{"formula": "Sr2Ir4ZnGa3", "sg": "P-4m2", "xc": "r²SCAN", "width of hyperbolic range [eV]": 0.00, "mean interband ε2 from 800 to 2500 nm": 34}
{"formula": "La4BiSbTe2", "sg": "P2/m", "xc": "r2SCAN+rVV10", "width of hyperbolic range [eV]": 0.00, "mean interband ε2 from 800 to 2500 nm": 0.67}